First-principles data

| crystal | symmetry | case | method | remark | me* [m0] | experiment |
|---|---|---|---|---|---|---|
| CsK2AsO4 | I-42m | -0.5% uniaxial strain along [110] | r2SCAN | - | 0.44 | - |
| WS2 | P-6m2 | at 4.5 GPa | rev-vdW-DF2 | - | 0.53 | - |
| C4H7I2NTe2 | Cc, No. 9 | - | vdW-DF3-opt2 | doubtful | 1.90 | - |
| RaSb2O6 | P-31m, No. 162 | - | r2SCAN | - | 0.39 | - |
| cadmium orthostannate | Fddd, No. 70 | - | r2SCAN | - | 0.18 | Cd2SnO4 (phase not stated): electron mass = 0.22 m_e (film, 2.8e+20 carriers per cm³, degenerate n-type, varies with carrier density) |
| ilmenite-type zinc metatitanate | R-3, No. 148 | +0.5% strain applied along the [0001] axis | HSE06 | - | 2.69 | - |
| rocksalt rubidium fluoride | - | -1% strain applied along the [001] axis | WC | - | 0.47 | - |
| BiSbOSe2 | Cmc21, No. 36 | - | PBEsol | - | 0.27 | - |
| fluorine | R-3m, No. 166 | - | r2SCAN+D3(BJ) | doubtful: two programs disagree under rVV10 | 1.71 | - |
| C22H14N2O2S | C2/c, No. 15 | (100) in-plane biaxial strain of -0.8% | r2SCAN+D4 | doubtful | 3.70 | - |
| Be2Si2P3Bi | C2, No. 5 | - | SCAN+rVV10 | - | 0.23 | - |
| X2-yttrium monosilicate | - | (001) in-plane biaxial strain of +1% | PBEsol | - | 0.53 | - |
| TiHf2S5Se | Cm | - | r2SCAN+D3(BJ) | doubtful | 0.64 | - |
| anticotunnite lithia | - | pressurized to 16 GPa | HSE06 | - | 0.93 | - |
| delafossite AgAlO2 | R-3m | +1.5% uniaxial strain along [11-20] | HLE16 | - | 0.48 | - |
| Pb4GaTaO8 | Cmmm | at 2 GPa | r2SCAN | - | 0.36 | - |
| ZrMoWO8 | Cm, No. 8 | pressurized to 6 GPa | MGGAC | - | 1.81 | - |
| magnesium orthosilicate | P-3m1, No. 164 | (0001) in-plane biaxial strain of -1.6% | MS2 | - | 0.41 | - |
| vanadyl arsenate | P4/nmm, No. 129 | - | rev-vdW-DF2 | doubtful: two programs disagree under rev-vdW-DF2 | 1.73 | - |
| Mg2PbO4 | C2/m | - | WC | - | 0.25 | - |
| Cs2Ca2PAs | P4mm, No. 99 | - | PBEsol | - | 0.51 | - |
| CsCu2P | I41/amd, No. 141 | - | PBEsol | - | 0.41 | - |
| C6Br6 | P21/c, No. 14 | - | r2SCAN+D3(BJ) | - | 0.74 | - |
| BaAgPSe4 | I-4, No. 82 | in the unit cell of BaAgPS4 | BLYP | - | 2.40 | - |